Simulation summary

## tetragonal C3Si7 (I-4m2)
DFT-r2SCAN results
atomic volume: 14.7 Å³/atom